DFT results

Within r2SCAN, NiRuGe2 [Pmn21] (-2% equibiaxial strain in (010)) is found to have a strain energy of 9.232 meV atom⁻¹ and a mean in-plane stress σ_∥ (positive = tensile) of -4.916 GPa. Cd2Sb2Te5 [P-3m1] was studied in HSE06+D3(BJ) (remark: doubtful: the step to a band edge, which was taken from another method's bands, may not hold here), where its calculated bandgap energy equals 0.00 eV. Within PBEsol, GaAl2P2As [P3m1] (ε_[11-20] = -1%, uniaxial) is found to have a calculated minimum direct energy gap of 1.481 eV. Within WC, Cs2FBr [Fm-3m] is found to have an effective mass of electrons of 0.35 m_0. MoSi7C8 [R3m] (+1% uniaxial deformation along [0001], cell otherwise fixed) was studied in PBEsol, where its N(E) within ~0.4 eV of E_F equals 0.123 states/eV per atom, its strain energy equals 1.730 meV atom⁻¹ and its stress along the uniaxial loading direction (positive for tension) equals 5.176 GPa. SnCs2PCl [P-6m2] (in the Cs2TiPCl lattice) was studied in r2SCAN, where its mean nearest-neighbour (NN) spacing equals 3.045 Å and its average distance from the Sn site to its 3 nearest neighbors equals 2.481 Å. Within PBE, a freestanding sheet of SnO (isotropic in-plane strain of +1%) is found to have a mean nearest-neighbour (NN) spacing of 2.265 Å, a thickness between the outermost atoms of 2.331 Å, a shortest O nearest-neighbour distance of 2.265 Å and a largest O–ligand distance in the first coordination shell of 2.265 Å. Within MACE-MPA-0 (machine-learned potential), Ti4CN3 [C2/m] (-1% equibiaxial strain in (010)) is found to have a V/N of 9.5 Å³ per atom.